With DFT-LDA, we obtain for a freestanding sheet of Ta₃CrTe₄Se₄ (remark: not the ground state) a density of states within about 0.4 eV of the Fermi level of 0.496 states/eV per atom, a spin polarisation near the Fermi level of 21.11 %, a largest spin moment on one atom of 2.225 μB and an energy of mixing from Ta3CrSe8 and Ta3CrTe8 as such sheets of 14.16 meV/atom. With DFT-LDA, we obtain for neutral V_Mo (site 1 of 2) in TiMo₃S₈ [P-6m2, no. 187] (36-atom cell) a density of states within about 0.4 eV of the Fermi level of 0.368 states/eV per atom. Calculations on InAs [R-3m] (under +0.8% of biaxial strain in the (111) plane) with DFT (PBEsol) yield a density of states within about 0.4 eV of the Fermi level of 0.523 states/eV per atom. With rev-vdW-DF2, we obtain for neutral V_Au in L12 Cu₃Au (32-atom cell) a density of states within about 0.4 eV of the Fermi level of 0.294 states/eV per atom.